Simulation summary

(101)-oriented tetragonal Cu2AlBSe4 surface (I-4, No. 82) by r2SCAN meta-GGA -> surface energy 0.38 J/m^2
(10-10)-oriented hexagonal intermetallic Zr5Pt3 surface (P6_3/mcm, No. 193) by r2SCAN meta-GGA -> surface energy 1.83 J/m^2
B20 MnSi (P213), (201) surface by r2SCAN meta-GGA -> surface energy 1.88 J/m^2
Fe6Co (R-3m), (21-37) surface by r2SCAN meta-GGA -> surface energy 2.70 J/m^2
(001)-oriented tetragonal samarium rhodium germanide SmRh2Ge2 surface (I4/mmm, No. 139) by r2SCAN meta-GGA -> surface energy 1.28 J/m^2
(105)-oriented tetragonal Li2Sr3Sc2O5S2 surface (I4/mmm, No. 139) by r2SCAN meta-GGA (remark: may be polar) -> surface energy 1.08 J/m^2
CaAgBi (P63mc), (10-12) surface by r2SCAN meta-GGA -> surface energy 0.65 J/m^2
(100)-oriented monoclinic rubidium sodium zinc oxide RbNaZn3O4 surface (Cm, No. 8) by r2SCAN meta-GGA -> surface energy 0.64 J/m^2
(10-14)-oriented rhombohedral strontium nitride iodide surface (R-3m, No. 166) by r2SCAN meta-GGA -> surface energy 0.33 J/m^2
(10-10)-oriented hexagonal intermetallic Y2MnIr3 surface (P6_3/mmc, No. 194) by r2SCAN meta-GGA -> surface energy 1.98 J/m^2
(100)-oriented cubic trivanadium silicide surface by r2SCAN meta-GGA -> surface energy 2.51 J/m^2
(101)-oriented orthorhombic calcium ruthenium oxide CaRuO4 surface (Pbcn, No. 60) by r2SCAN meta-GGA -> surface energy 0.53 J/m^2